First-principles data

RbAlSi7P2 (P21/m, monoclinic) was studied in HSE06 hybrid DFT, where its calculated E_g^dir equals 1.03 eV, its crystallographic density D_x equals 2.59 g/cm^3 and its E_hull (compound itself excluded from the hull) equals 51 meV/atom.